1. LiGdNiPb (F-43m): r2SCAN formation enthalpy -0.43 eV/atom
2. CsMg4AsP2 (P4/mmm): r2SCAN+rVV10 average volume per atom 25.5 Å³ per atom
3. Zn6Ba2Si3 (P-62m): r2SCAN average volume per atom 20.8 Å³ per atom
4. CaNiSn3 (I4mm): r2SCAN elastic stiffness C11 92.5 GPa, elastic stiffness C12 54.3 GPa, elastic stiffness C13 52.6 GPa, elastic stiffness C33 99.6 GPa, elastic stiffness C44 15.2 GPa, elastic stiffness C66 28.3 GPa